Simulation summary

With DD-r2SCAN + one-dimensional multiphonon theory with HSE06 coupling, we obtain for a vacancy of Hf next to a vacancy of O in monoclinic HfO2 (P21/c) (on the O site with 3 Hf neighbours at a mean 2.08 Å, net spin 0 μB at charge 0 and 1 μB at charge -1, in a metastable form at charge 0) (remark: a lower electronic state was found; one charge is never the lowest (negative U); the carrier changes its orbital on the way; one vibration describes it poorly; the host also self-traps holes; other routes probably dominate; such values missed their lab check badly, and real capture can be far faster) a σ_p(T = 300 K) for direct multiphonon capture of a hole at a defect of charge -1 of 1.3e-23 cm².
With r2SCAN+rVV10, we obtain for an unsupported 6-cation-layer (010) slab cleaved from ferroelectric o-HfO₂ (Pca21) (polar axis c, 2×1 cell, bare, doped with 2 La for Hf and 1 O vacancy per 53 Å² cell, dopants in the outermost cation layer at the face with the higher vacuum level before doping) (remark: not checked against measurements; includes a lasting rearrangement of the host) a solution energy (hexagonal La₂O₃ consumed, monoclinic HfO₂ formed) of -0.814 eV per La and a doping-induced change in the work function difference between faces (initially higher vacuum-level face minus initially lower) of -2.37 eV.
Calculations on the Mg-C pair (Mg on Ru's site and interstitial C) in Ru (P63/mmc) (96-site supercell) with DFT (r2SCAN) (remark: not checked against measurements; the interaction reaches far, so further shells and periodic images may matter) yield a maximum binding energy among the configurations examined (attraction positive) of 0.378 eV.
With r2SCAN+rVV10, we obtain for the band of the Si-O stretch of OH bonded to Si (mixed with the bend of OH bonded to Si; motion of the slab's own bonds; 5 modes per cell) at the reacting site after the step Ta-O-H* + HfCl4 → Ta-O-HfCl3* + HCl (earlier: TaCl5 binds at O-H and loses Cl as HCl, then H2O replaces the grafted group's Cl with OH, releasing HCl (four times)) on hydroxylated α-cristobalite SiO₂(101) (single silanols, 4.9 OH/nm²) (lateral cell size 1.6 nm²) (remark: the product may have lower forms) a bond length averaged over the stretching bonds of 1.620 Å, an axial component of the bond's Cartesian interatomic force constant of 27.9 eV/Å² and a relative weight of the specified vibration in the band of 56 %.